Calculated properties

amorphous Ga2O3 (a-Ga2O3), O atom (bonded to 3 Ga; 3.25 Å from the defect) at interstitial H (charge +1; as a hydroxyl; nearest metals Ga at 2.2 Å, Ga at 2.3 Å, Ga at 2.6 Å, Ga at 2.9 Å and Ga at 2.9 Å) by HSE06 on r2SCAN geometries (remark: such values missed their lab check; a learned potential made the glass; includes a lasting rearrangement of the glass) → ¹⁷O quadrupolar coupling constant C_Q 5.54 MHz
low-density non-crystalline InGaZnO4 (mass density 5.53 g/cm³), O atom (bonded to 4 In; 3.51 Å from the defect) at interstitial H (charge -1; as a hydroxyl; nearest metals Ga at 2.3 Å, Zn at 2.4 Å, Zn at 2.7 Å, Ga at 2.8 Å and In at 2.9 Å) by HSE06 on r2SCAN geometries (remark: such values missed their lab check; a learned potential made the glass; metals trap two of the electrons, and in HSE06 such forms are almost never as stable as charge +1) → ¹⁷O quadrupolar coupling constant C_Q 2.07 MHz
amorphous In-Ga oxide (In:Ga = 1:2), O atom (bonded to 1 In and 3 Ga; 3.50 Å from the defect) at interstitial H (charge +1; as a hydroxyl; nearest metals Ga at 2.5 Å, Ga at 2.6 Å, In at 2.7 Å, Ga at 2.7 Å and In at 2.9 Å) by HSE06 on r2SCAN geometries (remark: such values missed their lab check; a learned potential made the glass; includes a lasting rearrangement of the glass) → ¹⁷O quadrupolar coupling constant C_Q 2.34 MHz
amorphous InGaZnO_x (In/Ga/Zn molar ratio 1/3/6), O atom (bonded to 1 Ga and 2 Zn at 1.81 to 1.93 Å), quenched structure 1, no defects by LAK on r2SCAN geometries (remark: such values missed their lab check; a learned potential made the glass) → ¹⁷O quadrupolar coupling constant C_Q 4.73 MHz
In-Zn-O in the amorphous phase (In:Zn at. ratio 1:1), O atom (bonded to 3 In and 1 Zn; 3.32 Å from the defect) at an O vacancy holding one H (charge -1; as H on metal; the missing O was bonded to 2 In and 1 Zn; nearest metals In at 1.9 Å, Zn at 2.1 Å, In at 2.2 Å, In at 3.2 Å and Zn at 3.6 Å) by HSE06 on r2SCAN geometries (remark: such values missed their lab check; a learned potential made the glass; the structure isn't a minimum in HSE06; it may ionize in a larger cell; metals trap two of the electrons, and in HSE06 such forms are almost never as stable as charge +1) → ¹⁷O quadrupolar coupling constant C_Q -2.84 MHz
amorphous InGaZnO_x (In/Ga/Zn molar ratio 10/1/1), O atom (bonded to 4 In; 3.59 Å from the defect) at an O vacancy holding one H (charge -1; as H on metal; the missing O was bonded to 4 In; nearest metals In at 2.2 Å, In at 2.2 Å, In at 2.2 Å, In at 2.3 Å and In at 3.6 Å) by r2SCAN meta-GGA (remark: such values missed their lab check; a learned potential made the glass; it may ionize in a larger cell; metals trap two of the electrons, and in HSE06 such forms are almost never as stable as charge +1) → ¹⁷O quadrupolar coupling constant C_Q -1.56 MHz, asymmetry parameter of the nuclear quadrupole interaction 0.65
amorphous In-Ga-Zn oxide (In:Ga:Zn = 2:1:1), O atom (bonded to 2 In, 1 Ga and 1 Zn; 3.26 Å from the defect) at an O vacancy holding two H (charge +2; as one H on metal and a hydroxyl; the missing O was bonded to 1 In, 1 Ga and 1 Zn; nearest metals Ga at 1.8 Å, Zn at 2.1 Å, In at 2.1 Å, Ga at 3.0 Å and Zn at 3.6 Å) by HSE06 on r2SCAN geometries (remark: such values missed their lab check; a learned potential made the glass; includes a lasting rearrangement of the glass) → ¹⁷O quadrupolar coupling constant C_Q 3.41 MHz
amorphous In-Ga-Zn oxide (In:Ga:Zn = 2:2:1), O atom (bonded to 1 In and 2 Ga; 3.20 Å from the defect) at interstitial H (charge +1; as a hydroxyl; nearest metals Ga at 2.3 Å, Ga at 2.5 Å, Ga at 2.6 Å, In at 2.7 Å and In at 3.5 Å) by HSE06 on r2SCAN geometries (remark: such values missed their lab check; a learned potential made the glass; includes a lasting rearrangement of the glass) → ¹⁷O quadrupolar coupling constant C_Q 5.60 MHz
amorphous InGaZnO_x (In/Ga/Zn molar ratio 4/2/3), O atom (bonded to 1 Ga and 3 Zn; to 1 Ga and 2 Zn without the defect; 3.17 Å from the defect) at an O vacancy (charge 0; the missing O was bonded to 1 In, 1 Ga and 1 Zn; nearest metals Ga at 1.6 Å, Zn at 1.7 Å, In at 2.3 Å, In at 3.0 Å and Zn at 3.1 Å) by r2SCAN meta-GGA (remark: such values missed their lab check; a learned potential made the glass; the sign means little, as η is near 1) → ¹⁷O quadrupolar coupling constant C_Q 3.02 MHz, asymmetry parameter of the nuclear quadrupole interaction 0.98
amorphous Ga-Zn oxide (Ga:Zn = 1:5), O atom (of a hydroxyl; neighbours Ga at 1.93 Å (which has 4 O), Zn at 2.12 Å (4 O), Zn at 2.37 Å (3 O); H at 0.979 Å; 0.98 Å from the defect) at interstitial H (charge -1; as a hydroxyl; nearest metals Zn at 2.3 Å, Zn at 2.4 Å, Ga at 2.5 Å, Zn at 2.5 Å and Zn at 2.6 Å) by r2SCAN meta-GGA (remark: such values missed their lab check; a learned potential made the glass; it may ionize in a larger cell; metals trap two of the electrons, and in HSE06 such forms are almost never as stable as charge +1; includes a lasting rearrangement of the glass) → ¹⁷O quadrupolar coupling constant C_Q -5.13 MHz, asymmetry parameter of the nuclear quadrupole interaction 0.29
amorphous In-Ga-Zn oxide (In:Ga:Zn = 5:1:6), O atom (bonded to 4 Zn; 3.12 Å from the defect) at interstitial H (charge +1; as a hydroxyl; nearest metals Zn at 2.6 Å, Zn at 2.6 Å, In at 2.6 Å, Zn at 2.8 Å and Zn at 2.8 Å) by r2SCAN meta-GGA (remark: such values missed their lab check; a learned potential made the glass; includes a lasting rearrangement of the glass) → ¹⁷O quadrupolar coupling constant C_Q -3.81 MHz, asymmetry parameter of the nuclear quadrupole interaction 0.36
amorphous InGaZnO_x (In/Ga/Zn molar ratio 3/1/2), O atom (bonded to 2 In and 1 Ga; 2.72 Å from the defect) at an O vacancy holding one H (charge -1; as H on metal; the missing O was bonded to 2 In and 1 Ga; nearest metals Ga at 1.8 Å, In at 2.2 Å, In at 2.4 Å, Ga at 3.4 Å and Zn at 3.5 Å) by HSE06 on r2SCAN geometries (remark: such values missed their lab check; a learned potential made the glass; it may ionize in a larger cell; metals trap two of the electrons, and in HSE06 such forms are almost never as stable as charge +1) → ¹⁷O quadrupolar coupling constant C_Q 5.32 MHz
amorphous InGaZnO_x (In/Ga/Zn molar ratio 2/1/2), O atom (bonded to 1 Ga and 3 Zn; 3.45 Å from the defect) at interstitial H (charge -1; as a hydroxyl; nearest metals Ga at 2.4 Å, Zn at 2.4 Å, Zn at 2.6 Å, Zn at 2.7 Å and Zn at 2.9 Å) by LAK on r2SCAN geometries (remark: such values missed their lab check; a learned potential made the glass; metals trap two of the electrons, and in HSE06 such forms are almost never as stable as charge +1; includes a lasting rearrangement of the glass) → ¹⁷O quadrupolar coupling constant C_Q -2.80 MHz
amorphous InGaZnO_x (In/Ga/Zn molar ratio 3/2/1), O atom (neighbours Ga at 1.92 Å (which has 4 O), In at 2.16 Å (5 O), In at 2.17 Å (6 O), In at 2.31 Å (5 O); 1.73 Å from the defect) at an O vacancy holding one H (charge -1; as H on metal; the missing O was bonded to 2 In and 2 Ga; nearest metals In at 2.0 Å, In at 2.3 Å, Ga at 2.3 Å, Ga at 2.3 Å and In at 2.9 Å) by r2SCAN meta-GGA (remark: such values missed their lab check; a learned potential made the glass; it may ionize in a larger cell; metals trap two of the electrons, and in HSE06 such forms are almost never as stable as charge +1) → ¹⁷O quadrupolar coupling constant C_Q 2.46 MHz, asymmetry parameter of the nuclear quadrupole interaction 0.54
amorphous InGaZnO_x (In/Ga/Zn molar ratio 4/1/1), O atom (bonded to 2 In, 1 Ga and 1 Zn at 2.06 to 2.18 Å), quenched structure 4, no defects by LAK on r2SCAN geometries (remark: such values missed their lab check; a learned potential made the glass) → ¹⁷O quadrupolar coupling constant C_Q -0.93 MHz
In-Zn-O in the amorphous phase (In:Zn at. ratio 2:1), O atom (bonded to 2 In and 2 Zn at 1.97 to 2.27 Å), quenched structure 1, no defects by r2SCAN meta-GGA (remark: such values missed their lab check; a learned potential made the glass) → ¹⁷O quadrupolar coupling constant C_Q 2.26 MHz, asymmetry parameter of the nuclear quadrupole interaction 0.75
In-Zn-O in the amorphous phase (In:Zn at. ratio 5:1), O atom (bonded to 3 In at 2.03 to 2.07 Å), quenched structure 2, no defects by LAK on r2SCAN geometries (remark: such values missed their lab check; a learned potential made the glass) → ¹⁷O quadrupolar coupling constant C_Q 4.97 MHz
In-Zn-O in the amorphous phase (In:Zn at. ratio 1:3), O atom (bonded to 1 In and 3 Zn; 3.82 Å from the defect) at an O vacancy holding two H (charge +2; as one H on metal and a hydroxyl; the missing O was bonded to 3 In and 1 Zn; nearest metals Zn at 2.1 Å, In at 2.1 Å, In at 2.2 Å, In at 2.7 Å and Zn at 2.8 Å) by HSE06 on r2SCAN geometries (remark: such values missed their lab check; a learned potential made the glass) → ¹⁷O quadrupolar coupling constant C_Q 2.14 MHz
amorphous In-Ga-Zn oxide (In:Ga:Zn = 1:1:2), O atom (bonded to 1 In, 2 Ga and 1 Zn at 1.88 to 2.32 Å), defect-free, quenched sample 1 by r2SCAN meta-GGA (remark: such values missed their lab check; a learned potential made the glass) → ¹⁷O quadrupolar coupling constant C_Q -2.55 MHz, asymmetry parameter of the nuclear quadrupole interaction 0.85
amorphous InGaZnO_x (In/Ga/Zn molar ratio 5/1/3), O atom (bonded to 3 In and 1 Zn; 3.93 Å from the defect) at an O vacancy holding two H (charge 0; as two H on metals; the missing O was bonded to 2 In and 1 Zn; nearest metals In at 2.1 Å, In at 2.1 Å, Zn at 2.2 Å, In at 3.2 Å and Zn at 3.2 Å) by HSE06 on r2SCAN geometries (remark: such values missed their lab check; a learned potential made the glass) → ¹⁷O quadrupolar coupling constant C_Q 1.28 MHz
amorphous In-Ga-Zn oxide (In:Ga:Zn = 2:1:3), O atom (bonded to 3 In and 1 Zn at 1.97 to 2.30 Å), defect-free, quenched sample 1 by r2SCAN with semicore states (remark: such values missed their lab check; a learned potential made the glass) → ¹⁷O quadrupolar coupling constant C_Q -2.01 MHz
In-Ga-O in the amorphous phase (In:Ga at. ratio 1:1), O atom (bonded to 1 In and 2 Ga at 1.86 to 2.13 Å), quenched structure 3, no defects by r2SCAN with semicore states (remark: such values missed their lab check; a learned potential made the glass) → ¹⁷O quadrupolar coupling constant C_Q 5.29 MHz
amorphous InGaZnO_x (In/Ga/Zn molar ratio 1/3/2), O atom (neighbours Ga at 1.85 Å (which has 4 O), Zn at 1.90 Å (4 O), Ga at 2.09 Å (5 O); 3.48 Å from the defect) at an O vacancy (charge +2; the missing O was bonded to 3 Ga; nearest metals Ga at 1.7 Å, Ga at 1.9 Å, Zn at 3.1 Å, Zn at 3.3 Å and Ga at 3.4 Å) by LAK on r2SCAN geometries (remark: such values missed their lab check; a learned potential made the glass; includes a lasting rearrangement of the glass) → ¹⁷O quadrupolar coupling constant C_Q 3.85 MHz, asymmetry parameter of the nuclear quadrupole interaction 0.23
In-Ga-O in the amorphous phase (In:Ga at. ratio 2:1), O atom (bonded to 3 In; 3.97 Å from the defect) at interstitial H (charge +1; as a hydroxyl; nearest metals Ga at 2.4 Å, In at 2.4 Å, Ga at 2.6 Å, Ga at 2.6 Å and In at 2.8 Å) by LAK on r2SCAN geometries (remark: such values missed their lab check; a learned potential made the glass; includes a lasting rearrangement of the glass) → ¹⁷O quadrupolar coupling constant C_Q -3.45 MHz
In-Ga-O in the amorphous phase (In:Ga at. ratio 3:1), O atom (bonded to 2 In and 1 Ga; 2.78 Å from the defect) at interstitial H (charge +1; as a hydroxyl; nearest metals In at 2.5 Å, In at 2.7 Å, In at 2.7 Å, In at 2.9 Å and In at 3.0 Å) by HSE06 on r2SCAN geometries (remark: such values missed their lab check; a learned potential made the glass; includes a lasting rearrangement of the glass) → ¹⁷O quadrupolar coupling constant C_Q 5.34 MHz
amorphous In-Ga-Zn oxide (In:Ga:Zn = 1:1:4), O atom (bonded to 1 In and 3 Zn; 3.00 Å from the defect) at interstitial H (charge -1; as H on metal; nearest metals Zn at 1.7 Å, In at 1.8 Å, Zn at 2.6 Å, Ga at 3.2 Å and Zn at 3.2 Å) by r2SCAN meta-GGA (remark: such values missed their lab check; a learned potential made the glass; usually not the lowest form at this charge) → ¹⁷O quadrupolar coupling constant C_Q 1.13 MHz, asymmetry parameter of the nuclear quadrupole interaction 0.62
In-Zn-O in the amorphous phase (In:Zn at. ratio 1:2), O atom (bonded to 4 Zn; 3.25 Å from the defect) at an O vacancy (charge 0; the missing O was bonded to 1 In and 3 Zn; nearest metals In at 1.9 Å, Zn at 2.0 Å, Zn at 2.5 Å, Zn at 2.6 Å and Zn at 3.3 Å) by HSE06 on r2SCAN geometries (remark: such values missed their lab check; a learned potential made the glass; the structure isn't a minimum in HSE06; includes a lasting rearrangement of the glass; the sign means little, as η is near 1) → ¹⁷O quadrupolar coupling constant C_Q -2.52 MHz